Calculated properties

Q: What does HSE06 on r2SCAN geometries give for an O atom (bonded to 1 Ga and 2 Zn; 3.29 Å from the defect) at interstitial H (charge -1; as a hydroxyl; nearest metals Zn at 2.4 Å, Zn at 2.4 Å, Zn at 2.4 Å, Zn at 2.9 Å and Zn at 3.0 Å) in amorphous InGaZnO4 (remark: such values missed their lab check; a learned potential made the glass; metals trap two of the electrons, and in HSE06 such forms are almost never as stable as charge +1; includes a lasting rearrangement of the glass; the sign means little, as η is near 1)?
A: The quadrupole coupling C_Q of ¹⁷O is 4.82 MHz.